DFT results

Within r2SCAN and r2SCAN+rVV10, ordered Hg0.125Cd0.875Te (F-43m, cubic) (remark: signs depend on the cell's orientation) is found to have an electrons' part of the Pockels coefficient (r41) of 6.18 pm/V.
Co2InSnO6 (R3) (at 300 K) was studied in r2SCAN+U, where its lattice thermal conductivity within one 100 nm grain (a) equals 6.8 W/(m K), its lattice thermal conductivity within one 100 nm grain (b) equals 6.8 W/(m K) and its lattice thermal conductivity within one 100 nm grain (c) equals 6.3 W/(m K).
Conduction-band electrons in Ba3SrTa2O9 (P-3m1, trigonal) was studied in HSE06 + spin-orbit coupling, where its highest power factor over relaxation time (with a coefficient of at least 100 microvolt per K, 300 K) equals 20 ×10¹⁰ W/(m K² s).
Within r2SCAN meta-GGA, BaCuRuO5 (P-1, triclinic) (remark: has imaginary modes; without LO-TO splitting) is found to have a highest zone-center phonon of 690 cm⁻¹.
MnGeO3 ilmenite was studied in r2SCAN+U, where its rms displacement along one axis at 0 K (Mn) equals 0.043 Å, its rms displacement along one axis at 0 K (Ge) equals 0.033 Å and its rms displacement along one axis at 0 K (O) equals 0.052 Å.
Within r2SCAN meta-GGA, Mg2AlO2(BO3) (Pbam, orthorhombic) is found to have a rms displacement along one axis at 0 K (Mg) of 0.047 Å, a rms displacement along one axis at 0 K (Al) of 0.043 Å, a rms displacement along one axis at 0 K (B) of 0.049 Å and a rms displacement along one axis at 0 K (O) of 0.050 Å.
Tl2Hg2PdCl8 (C2/m) was studied in r2SCAN+rVV10, where its nearest neighbours (Pd–Cl) equals 2.31 Å, its nearest neighbours (Hg–Cl) equals 2.34 Å and its nearest neighbours (Tl–Cl) equals 3.22 Å.
Within r2SCAN+U, FeVF6 (R-3) is found to have a nearest neighbours (V–F) of 1.93 Å and a nearest neighbours (Fe–F) of 1.94 Å.
Ti3Mn2Pt (P4/mmm, tetragonal) was studied in PBEsol + spin-orbit coupling, where its electron phonon coupling lambda equals 0.29, its three lowest branches share of lambda equals 17 %, its superconducting temperature equals 0.00 K, its superconducting temperature anisotropic equals 0.00 K, its Sommerfeld coefficient with phonon enhancement equals 8.4 mJ/(K² mol of formula units) and its states of both spins at Fermi level equals 0.46 per eV per atom.
Ba2Sr2Bi2O (I4/mmm, tetragonal) was studied in r2SCAN+rVV10, where its mean phonon frequency (Ba) equals 75 cm-1, its mean phonon frequency (Sr) equals 118 cm-1, its mean phonon frequency (Bi) equals 68 cm-1 and its mean phonon frequency (O) equals 251 cm-1.
Within r2SCAN meta-GGA, PbZrO3 (Pba2) is found to have an energy above hull of 37 meV/atom, a cohesive energy of 6.11 eV/atom, a density of 7.83 g/cm³ and a formation energy with spin-orbit coupling of -2.647 eV/atom. Experiment gives PbZrO3 (Pbam) a density of 8.3 g/cm³.
Rb2Al2Sb3 (C2/m, monoclinic) (T/K = 300) was studied in r2SCAN+rVV10, where its cubic forces at classical thermal displacements percent of harmonic equals 24, its four phonon percent of heat carrying phonons scattering equals 14 and its tunnelling percent of conductivity equals 21.
CaCrO(AsO4) (C2/c, monoclinic) was studied in r2SCAN+U, where its rms displacement along one axis at 298 K (Ca) equals 0.096 Å, its rms displacement along one axis at 298 K (Cr) equals 0.062 Å, its rms displacement along one axis at 298 K (As) equals 0.062 Å and its rms displacement along one axis at 298 K (O) equals 0.085 Å.
Co-åkermanite (Ca2CoSi2O7) was studied in r2SCAN+U and HSE06, where its electronic permittivity equals 2.83, its ionic permittivity equals 8.41, its refractive index equals 1.68, its birefringence equals 0.022, its reflectance below the gap equals 0.065 and its electronic polarisability equals 13.9 Å³ per formula unit. Experimentally, Ca2CoSi2O7 (P-421m) has a refractive index of 1.6764 (at 589 nm, greatest principal value).
Within r2SCAN meta-GGA, Gd3ZnAlS7 (P63, hexagonal) is found to have a rms displacement along one axis at 0 K (Gd) of 0.037 Å, a rms displacement along one axis at 0 K (Zn) of 0.051 Å, a rms displacement along one axis at 0 K (Al) of 0.051 Å and a rms displacement along one axis at 0 K (S) of 0.052 Å.
La2Mo3O12 (P-421m, tetragonal) was studied in r2SCAN meta-GGA, where its strongest infrared line equals 833 cm-1, its strongest infrared line's intensity equals 4150 km/mol, its total infrared intensity equals 15416 km/mol and its highest polar longitudinal frequency equals 987 cm-1.